DFT results

Cs2PdI2Cl4 in I4/mmm, mobile holes (h⁺)
functional: r2SCAN + SOC
remark: The undoped crystal's own electrons and holes change the coefficient by 10 μV/K or more up to 10¹⁸ per cm³ at 600 K and up to 10¹⁹ at 900 K, and the second set's often at heavier doping and lower temperature too. Those values, of which some even have their sign reversed, hang on the gap, and on giving electrons and holes the same relaxation time. r2SCAN usually makes a gap too narrow. HSE06 gives these bands a gap of 1.30 eV
Seebeck coefficient at 900 K and a carrier concentration of 1e+18 cm⁻³: -398 μV K⁻¹
Seebeck coefficient at 900 K and a carrier concentration of 1e+19 cm⁻³: 46 μV K⁻¹
Seebeck coefficient at 900 K and a carrier concentration of 1e+20 cm⁻³: 339 μV K⁻¹
Seebeck coefficient at 900 K and a carrier concentration of 1e+21 cm⁻³: 171 μV K⁻¹